First-principles data

At the HSE06 on r²SCAN geometries level, an O atom (bonded to 3 Ga; to 1 In and 3 Ga without the defect; 3.38 Å from the defect) at an O vacancy (charge +2; the missing O was bonded to 1 In and 2 Ga; nearest metals Ga at 2.1 Å, In at 2.2 Å, Ga at 2.4 Å, Zn at 3.0 Å and Ga at 3.0 Å) in a-InGaZnO₄ cooled at a rate of 270 × 10¹² K/s (remark: such values missed their lab check; a learned potential made the glass; includes a lasting rearrangement of the glass) shows a ¹⁷O quadrupolar coupling constant C_Q of 4.33 MHz.

At the HSE06 on r²SCAN geometries level, an O atom (bonded to 3 In at 2.07 to 2.12 Å) in amorphous 3:1:1 indium-gallium-zinc oxide (defect-free, quenched sample 2) (remark: such values missed their lab check; a learned potential made the glass) shows a ¹⁷O quadrupolar coupling constant C_Q of 6.34 MHz.

At the r²SCAN level, an O atom (bonded to 2 In and 1 Zn; to 1 In, 1 Ga and 1 Zn without the defect; 2.05 Å from the defect) at an O vacancy holding one H (charge -1; as H on metal; the missing O was bonded to 1 In, 1 Ga and 1 Zn; nearest metals In at 1.7 Å, In at 2.0 Å, In at 2.3 Å, Zn at 2.3 Å and Zn at 3.7 Å) in amorphous 5:1:6 indium-gallium-zinc oxide (remark: such values missed their lab check; a learned potential made the glass; the structure isn't a minimum in HSE06; metals trap two of the electrons, and in HSE06 such forms are almost never as stable as charge +1) shows a ¹⁷O quadrupolar coupling constant C_Q of 3.79 MHz and a quadrupole asymmetry parameter η of 0.84.

According to r²SCAN, an O atom (bonded to 3 Ga; 2.67 Å from the defect) at an O vacancy holding two H (charge +2; as one H on metal and a hydroxyl; the missing O was bonded to 3 Ga; nearest metals Ga at 1.8 Å, Ga at 1.9 Å, Ga at 2.2 Å, Ga at 2.8 Å and Ga at 2.9 Å) in amorphous Ga2O3 (remark: such values missed their lab check; a learned potential made the glass) has a ¹⁷O quadrupolar coupling constant C_Q of 5.08 MHz and a quadrupole asymmetry parameter η of 0.66.

At the LAK on r²SCAN geometries level, an O atom (bonded to 1 In and 2 Ga at 1.82 to 2.10 Å) in amorphous 2:3:1 indium-gallium-zinc oxide (defect-free, quenched sample 2) (remark: such values missed their lab check; a learned potential made the glass) shows a ¹⁷O quadrupolar coupling constant C_Q of 4.68 MHz.

At the LAK on r²SCAN geometries level, an O atom (bonded to 3 In and 1 Zn; 3.11 Å from the defect) at an O vacancy holding one H (charge -1; as H on metal; the missing O was bonded to 2 In and 2 Zn; nearest metals In at 1.3 Å, In at 1.7 Å, In at 2.8 Å, Zn at 3.8 Å and Ga at 3.8 Å) in amorphous 3:1:2 indium-gallium-zinc oxide (remark: such values missed their lab check; a learned potential made the glass; metals trap two of the electrons, and in HSE06 such forms are almost never as stable as charge +1; the sign means little, as η is near 1) shows a ¹⁷O quadrupolar coupling constant C_Q of 1.71 MHz.

According to r²SCAN, an O atom (bonded to 1 In and 2 Zn at 1.93 to 2.06 Å) in amorphous 4:2:3 indium-gallium-zinc oxide (defect-free, quenched sample 1) (remark: such values missed their lab check; a learned potential made the glass) has a ¹⁷O quadrupolar coupling constant C_Q of 5.67 MHz and a quadrupole asymmetry parameter η of 0.16.

At the LAK on r²SCAN geometries level, an O atom (bonded to 2 In and 1 Zn at 1.91 to 2.11 Å) in amorphous 4:1:1 indium-gallium-zinc oxide (defect-free, quenched sample 2) (remark: such values missed their lab check; a learned potential made the glass) shows a ¹⁷O quadrupolar coupling constant C_Q of 5.29 MHz.

At the HSE06 on r²SCAN geometries level, an O atom (bonded to 2 In and 2 Ga; 3.39 Å from the defect) at interstitial H (charge +1; as a hydroxyl; nearest metals In at 2.5 Å, In at 2.7 Å, In at 2.7 Å, Ga at 2.8 Å and Ga at 2.9 Å) in amorphous oxide of In and Ga in the atomic ratio 3:1 (remark: such values missed their lab check; a learned potential made the glass; includes a lasting rearrangement of the glass) shows a ¹⁷O quadrupolar coupling constant C_Q of -3.34 MHz.

At the LAK on r²SCAN geometries level, an O atom (bonded to 2 In and 2 Zn; 3.59 Å from the defect) at an O vacancy holding two H (charge 0; as two H on metals; the missing O was bonded to 2 In, 1 Ga and 1 Zn; nearest metals Zn at 1.9 Å, In at 2.2 Å, Ga at 2.3 Å, In at 2.6 Å and Zn at 3.1 Å) in amorphous 2:1:2 indium-gallium-zinc oxide (remark: such values missed their lab check; a learned potential made the glass; includes a lasting rearrangement of the glass) shows a ¹⁷O quadrupolar coupling constant C_Q of 1.92 MHz.

At the LAK on r²SCAN geometries level, an O atom (bonded to 4 In; 3.59 Å from the defect) at interstitial H (charge -1; as H on metal; nearest metals Zn at 1.7 Å, In at 1.8 Å, Zn at 2.7 Å, Zn at 2.8 Å and Zn at 2.8 Å) in amorphous oxide of In and Zn in the atomic ratio 1:1 (remark: such values missed their lab check; a learned potential made the glass; usually not the lowest form at this charge) shows a ¹⁷O quadrupolar coupling constant C_Q of 2.49 MHz.

At the HSE06 on r²SCAN geometries level, an O atom (bonded to 1 In and 2 Ga; 3.48 Å from the defect) at an O vacancy (charge 0; the missing O was bonded to 2 In, 1 Ga and 1 Zn; nearest metals Zn at 1.8 Å, In at 1.8 Å, Ga at 2.3 Å, In at 2.6 Å and Zn at 3.3 Å) in amorphous 1:3:6 indium-gallium-zinc oxide (remark: such values missed their lab check; a learned potential made the glass; it may ionize in a larger cell) shows a ¹⁷O quadrupolar coupling constant C_Q of 4.54 MHz.

At the HSE06 on r²SCAN geometries level, an O atom (bonded to 2 Ga; to 3 Ga without the defect; 2.50 Å from the defect) at an O vacancy (charge +2; the missing O was bonded to 2 In and 2 Ga; nearest metals Ga at 2.0 Å, In at 2.4 Å, In at 3.0 Å, Ga at 3.1 Å and In at 3.3 Å) in amorphous oxide of In and Ga in the atomic ratio 1:5 (remark: such values missed their lab check; a learned potential made the glass; includes a lasting rearrangement of the glass; the sign means little, as η is near 1) shows a ¹⁷O quadrupolar coupling constant C_Q of 5.84 MHz.

According to HSE06 on r²SCAN geometries, an O atom (bonded to 2 In and 2 Ga; 3.92 Å from the defect) at an O vacancy holding one H (charge -1; as H on metal; the missing O was bonded to 3 In and 1 Zn; nearest metals Ga at 1.6 Å, In at 1.7 Å, In at 2.4 Å, Zn at 3.0 Å and In at 3.6 Å) in amorphous 2:1:1 indium-gallium-zinc oxide (remark: such values missed their lab check; a learned potential made the glass; metals trap two of the electrons, and in HSE06 such forms are almost never as stable as charge +1) has a ¹⁷O quadrupolar coupling constant C_Q of -2.62 MHz.

According to HSE06 on r²SCAN geometries, an O atom (bonded to 1 In and 2 Ga; 3.05 Å from the defect) at an O vacancy holding one H (charge +1; as H on metal; the missing O was bonded to 1 In, 1 Ga and 2 Zn; nearest metals In at 2.0 Å, Zn at 2.3 Å, Zn at 2.4 Å, Ga at 2.7 Å and Zn at 3.5 Å) in amorphous 1:1:2 indium-gallium-zinc oxide (remark: such values missed their lab check; a learned potential made the glass; includes a lasting rearrangement of the glass) has a ¹⁷O quadrupolar coupling constant C_Q of 6.00 MHz.